Simulation summary

Q: What does BEEF-vdW give for substitutional Cr on the Ru site (CrRu) in tetragonal perovskite SRO (I4/mcm) (1 in every 8 substituted)?
A: The electronic density of states near the Fermi level (within about 0.4 eV) is 0.469 states/eV per atom, the spin polarization near the Fermi level is -4.08 %, the M_tot per cell is 16.18 Bohr magnetons and the largest atomic spin magnetic moment is 2.415 Bohr magnetons.

Task: estimate the DFT (LDA) result for a neutral vacancy on the Ag sublattice (VAg) (site 1 of 2) in Ag2CuAlSe4 (I-4) (32-atom cell, μi = μi(pure element)) (remark: doubtful: it includes the strain energy of another functional's geometry).
Answer: E_form 1.38 eV

Task: estimate the BEEF-vdW result for a neutral vacancy on the Ni sublattice (VNi) (10-fold site) in LaNb2Ni9 (C2/m) (36-atom cell, μi = μi(pure element)) (remark: doubtful: it includes the strain energy of another functional's geometry).
Answer: E_form 1.55 eV

Q: What does vdW-DF3-opt1 give for the (010) surface of BaAsF (C2/m) (6.7 Å film)?
A: The E_vac − E_VBM is 2.81 eV.